Compound & Symmetry & Case & Method & Average transverse strain [%] \\
\hline
ScGaAl2N4 & P3m1 & -0.5% uniaxial strain along [0001] & r2SCAN & 0.128 \\
CdZn4Se2Te3 & R3m & ε_[1-100] = +1%, uniaxial & HSE06 & -0.279 \\